First-principles data

surface reaction Ru(acac)3(ads) → Ru(acac)2(ads) + acac(ads) on Ru(10-15) at an initial H coverage of 8.9 nm⁻², 1.69 nm² cell, acac: acetylacetonate
functional: harmonic transition-state theory on r2SCAN+rVV10//rev-vdW-DF2
remark: the same calculation in rev-vdW-DF2 missed its lab check on clean surfaces' barriers; may be too fast, as any rise to the separated fragments isn't counted
log10 of the forward rate constant in s⁻¹ at 200 °C: 9.2
log10 of the forward rate constant in s⁻¹ at 300 °C: 9.9
log10 of the forward rate constant in s⁻¹ at 400 °C: 10.4
log10 of the reactive uptake coefficient at 300 °C, excluding site blocking by the layer: 0.0

fluorinated MgO(111), with 13.1 F per nm², reaction Mg* + 2 F* + SiCl4(g) → Mg vacancy + MgFCl(g) + SiFCl3(g) at a top Mg atom (originally bonded to 3 O and 3 F), 1.22 nm² slab cell
functional: rev-vdW-DF2//r2SCAN+rVV10
remark: r2SCAN+rVV10 missed its lab check on which materials etch
overall reaction energy per atom removed: 5.67 eV

zircon-type HfO4Si, Ti_{Hf}-F_{O} complex, charge 0, spin 1/2, about Cs symmetry, nucleus: O with 1 Si at 1.63 Å, 1 Ti at 2.11 Å and 1 Hf at 2.25 Å, 2.11 Å from the atom with the most spin, mean of 2 alike
functional: PBEsol on HSE06 geometries
remark: the sign means little, as η is near 1
¹⁷O CQ: -2.91 MHz

MoO2Br2* dissociation into MoOBr2* and O* on the Si-terminated (112) surface of tetragonal MoSi2 with 5.6 preadsorbed I atoms per nm², slab cell with a surface area of 1.24 nm²
functional: harmonic transition-state theory on RPBE//rev-vdW-DF2
remark: the surface itself rearranges; the layer rearranges into a higher form than its reference, and a lower one may exist; the barrier may be too high, as the path starts above the reactants' lowest state; the search may have missed a lower arrangement of the layer; may be too fast, as any rise to the separated fragments isn't counted; the reactant is unbound in this method, so this means little
log10 of the forward rate constant in s⁻¹ at 200 °C: 0.1
log10 of the forward rate constant in s⁻¹ at 300 °C: 2.4
log10 of the forward rate constant in s⁻¹ at 400 °C: 4.0